Calculated properties

compound	system	method	remark	result
SiO2 on the polar faces of 4H-SiC (model 3)	Si atom (bonded to 4 C at 1.85 to 1.90 Å; 3.6 Å from the defect's centre; 5.8 Å into the 4H-SiC from the interface at the Si face (0001) of 4H-SiC) at interstitial H (charge -1; 7.0 Å into the 4H-SiC from the interface at the C face (000-1) of 4H-SiC) in a stack	HSE06 ΔSCF	atoms' shifts narrowly missed their lab check; one small model of the interface; the frozen core made Si's shifts 12% too large in test molecules	core-level Si 2p binding-energy shift (relative to the same atom without the defect) -0.41 eV
Si(111)–SiO<sub>2</sub> interface	Si atom (bonded to 3 O at 1.62 to 1.65 Å and 1 Si at 2.33 Å; 1.5 Å from the defect's centre; 1.7 Å into the amorphous SiO2 from the interface) at an O vacancy (charge 0; 2.5 Å into the amorphous SiO2 from the interface) in a stack	HSE06 ΔSCF	atoms' shifts narrowly missed their lab check; one small model of the interface; the frozen core made Si's shifts 12% too large in test molecules; includes this model's interface dipole	core-level Si 2p binding-energy shift (relative to the mean line inside the Si without the defect) 2.68 eV